Calculated properties

wurtzite aluminum nitride (P6$_{3}$mc, hexagonal), rhenium at the aluminum position, total magnetic moment 1 μB for q = -1 and 0 μB for q = -2, metastable configuration at q = -1 by r²SCAN (remark: a lower electronic state was found; such values missed their lab check) → luminescence band width at 0 K for capture of a hole by the defect with charge -2 0.46 eV
silicon-I, carbon–iron complex (C$_\text{Si}$–Fe$_\text{i}$), total magnetic moment 3 μB for q = +1 and 2 μB for q = 0, metastable configuration at q = 0 by DD-r²SCAN (remark: the pair isn't bound at some charges; such values missed their lab check) → PL FWHM (0 K, electron capture, initial charge +1) 0.10 eV, luminescence band width at 0 K for capture of a hole by the defect with charge 0 0.14 eV